Simulation summary

## chlorine-passivated silicon (001) 2×1 surface having SB steps with rebonded edge atoms, reaction SiH2(g) + Cl* → SiH2Cl* (insertion in a surface bond) at a surface Si atom that is rebonded to a step, lateral cell area of 4.73 nm²
transition-state theory on r2SCAN+rVV10 results
remark: not checked against measurements; a higher saddle may lie on the way
log10[k(400 °C)/s⁻¹], starting from the adsorbed state: 4.1
log10[k(600 °C)/s⁻¹], starting from the adsorbed state: 6.2
log10[k(800 °C)/s⁻¹], starting from the adsorbed state: 7.5
log10[k(1000 °C)/s⁻¹], starting from the adsorbed state: 8.4

## hydroxylated α-cristobalite SiO2(101) with 4.9 single silanols per nm², reaction O-SiPh(OMe)2* + H2O → O-Si(OH)(OMe)2* + C6H6 (co-reactant's ligand exchange; following O-H* + SiPh(OMe)3 → O-SiPh(OMe)2* + MeOH; the grafted Si is bonded to one O of the surface), lateral cell area of 1.63 nm²
transition-state theory on ωB97M-V//r2SCAN+rVV10 with a CCSD(T) cluster correction results
remark: r2SCAN+rVV10 missed its lab check on barriers
log10[k(300 °C)/s⁻¹], starting from the adsorbed state: -7.4
log10[k(400 °C)/s⁻¹], starting from the adsorbed state: -4.4